InGaZnO4 (amorphous, quench rate = 270 K/ps), In atom (neighbours O at 2.05, 2.10, 2.14, 2.16, 2.41 and 2.60 Å; nearest metal Zn at 2.91 Å; 3.26 Å from the defect) at interstitial H (charge +1; as a hydroxyl; nearest metals Zn at 2.3 Å, In at 2.5 Å, Zn at 2.8 Å, In at 2.9 Å and Zn at 3.1 Å) by r²SCAN (remark: not checked against measurements; a learned potential made the glass; without the cell's charged background, about 0.2 eV higher per unit of positive charge; with the core hole its sign may differ) -> initial-state In 1s binding-energy shift (relative to its element's mean in the defect-free film) 0.25 eV, initial-state In 1s binding-energy shift (relative to the same atom without the defect) 0.41 eV
amorphous phase of In-Ga-Zn-O with 2:1:1 cation stoichiometry, In atom (bonded to 5 O; to 4 O without the defect; 3.37 Å from the defect) at an O vacancy (charge +2; the missing O was bonded to 3 In and 1 Zn; nearest metals In at 2.4 Å, Zn at 2.5 Å, In at 2.6 Å, In at 2.6 Å and In at 3.4 Å) by r²SCAN (remark: not checked against measurements; a learned potential made the glass; without the cell's charged background, about 0.2 eV higher per unit of positive charge; with the core hole its sign may differ) -> initial-state In 1s binding-energy shift (relative to its element's mean in the defect-free film) 0.07 eV, initial-state In 1s binding-energy shift (relative to the same atom without the defect) 0.15 eV
amorphous phase of In-Ga-Zn-O with 4:1:1 cation stoichiometry, In atom (bonded to 5 O; 3.09 Å from the defect) at interstitial H (charge -1; as H on metal; nearest metals In at 1.7 Å, In at 2.1 Å, In at 3.1 Å, Ga at 3.2 Å and Ga at 3.4 Å) by r²SCAN (remark: not checked against measurements; a learned potential made the glass; usually not the lowest form at this charge; without the cell's charged background, about 0.2 eV higher per unit of positive charge; with the core hole its sign may differ) -> initial-state In 1s binding-energy shift (relative to its element's mean in the defect-free film) 0.48 eV, initial-state In 1s binding-energy shift (relative to the same atom without the defect) -0.12 eV
amorphous phase of In-Ga-Zn-O with 3:1:1 cation stoichiometry, In atom (bonded to 6 O; 2.09 Å from the defect) at an O vacancy holding one H (charge +1; as H on metal; the missing O was bonded to 3 In; nearest metals In at 2.1 Å, In at 2.1 Å, In at 2.1 Å, Ga at 3.5 Å and In at 3.8 Å) by r²SCAN (remark: not checked against measurements; a learned potential made the glass; without the cell's charged background, about 0.2 eV higher per unit of positive charge; with the core hole its sign may differ) -> initial-state In 1s binding-energy shift (relative to its element's mean in the defect-free film) 0.39 eV, initial-state In 1s binding-energy shift (relative to the same atom without the defect) 0.30 eV
amorphous phase of In-Ga-Zn-O with 5:1:3 cation stoichiometry, In atom (bonded to 6 O; to 5 O without the defect; 3.40 Å from the defect) at interstitial H (charge -1; as H on metal; nearest metals In at 1.8 Å, Ga at 2.0 Å, Ga at 2.6 Å, Zn at 2.8 Å and In at 3.4 Å) by r²SCAN (remark: not checked against measurements; a learned potential made the glass; usually not the lowest form at this charge; without the cell's charged background, about 0.2 eV higher per unit of positive charge; with the core hole its sign may differ) -> initial-state In 1s binding-energy shift (relative to its element's mean in the defect-free film) 0.16 eV, initial-state In 1s binding-energy shift (relative to the same atom without the defect) 0.00 eV
amorphous In-Ga-Zn oxide (In:Ga:Zn = 4:2:3), In atom (bonded to 4 O and 1 H; to 5 O without the defect; 2.00 Å from the defect) at an O vacancy holding one H (charge +1; as H on metal; the missing O was bonded to 1 In, 1 Ga and 1 Zn; nearest metals Ga at 1.8 Å, In at 2.1 Å, Zn at 2.4 Å, In at 3.2 Å and Zn at 3.3 Å) by r²SCAN (remark: not checked against measurements; a learned potential made the glass; without the cell's charged background, about 0.2 eV higher per unit of positive charge; with the core hole its sign may differ) -> initial-state In 1s binding-energy shift (relative to its element's mean in the defect-free film) 0.45 eV, initial-state In 1s binding-energy shift (relative to the same atom without the defect) 0.66 eV
In-Ga-O in the amorphous phase (In:Ga at. ratio 2:1), In atom (bonded to 5 O; to 6 O without the defect; 2.65 Å from the defect) at an O vacancy (charge +2; the missing O was bonded to 3 In and 1 Ga; nearest metals Ga at 2.1 Å, In at 2.4 Å, In at 2.6 Å, Ga at 3.2 Å and In at 3.3 Å) by r²SCAN (remark: not checked against measurements; a learned potential made the glass; without the cell's charged background, about 0.2 eV higher per unit of positive charge; with the core hole its sign may differ) -> initial-state In 1s binding-energy shift (relative to its element's mean in the defect-free film) 0.31 eV, initial-state In 1s binding-energy shift (relative to the same atom without the defect) 0.30 eV